PBE0-D3(BJ) predicts that the gas-phase reaction GeH3(NMe2) → GeH2(NMe2) + H has a bond strength as the dissociation enthalpy at T = 298 K of 315.6 kJ mol⁻¹ and a reaction entropy at 298 K and 1 bar of 117 J/(mol K).
ωB97M-V//PBE0-D3(BJ) gives the gas-phase reaction Fe(nacnac)3 → Fe(nacnac)2 + nacnac (nacnac: N,N'-dimethyl-2,4-pentanediiminato) (remark: not checked against measurements; the functionals disagree widely; a ground state's spin is unsure) a bond strength as the dissociation enthalpy at T = 298 K of 159.8 kJ mol⁻¹, a Gibbs energy change on reaction at 298 K and 1 bar of 67 kJ mol⁻¹, a Gibbs energy change on reaction at 500 K and 1 bar of 7 kJ mol⁻¹ and a Gibbs energy change on reaction at 700 K and 1 bar of -51 kJ mol⁻¹.